First-principles data

We ran transition-state theory on optB88-vdW//r2SCAN+rVV10 on (cyclopentadienyl)indium adsorbed on a full inhibitor layer of butanethiol (bound by BuSH → C4H9S* + ½ H2; 5.9 per nm²) on clean Mo(110) (1.54 nm² cell, gas at 10 Pa) (remark: not checked against measurements; with estimated vibrations) and found that its log10 of the equilibrium fractional coverage by the intact molecule, ignoring reactions (250 °C) is -9.4.